{"compound": "NaMn3S6", "space_group": "P-3m1", "system": "transition: Curie", "method": "r2SCAN linear response", "spin wave stiffness coefficient calculated by the linear-response method [meV Å²]": 315}